compound & symmetry & case & functional & result \\
\hline
Be$_{2}$CCaS (11$\bar{2}$0) & P3m1 & t$_{film}$ = 3.4 Å & DFT-PBEsol & valence band maximum below the vacuum level 2.9 eV \\
WGeSi & I4mm & neutral Ge vacancy, under -1% of biaxial strain in the (001) plane, 27-atom cell & DFT-PBE & electronic DOS in a window of about ±0.4 eV centered on the Fermi energy 0.339 states/eV per atom \\